a-InGaZnO4 with 6.9 OH/nm², etch step *Ga + *OH + HCl(g) + H2O(g) → *Ga-Cl + H2O(g) + H2O(g) (HCl turning OH into H2O, with H2O as the proton's relay, with its Cl going to Ga), lateral cell area of 1.16 nm² by r2SCAN+rVV10 (remark: one patch of a glass that a learned potential made; the surface is metastable, as it has a lower form) → Ga-Cl distance in the product between the atoms that were meant to bond 3.87 Å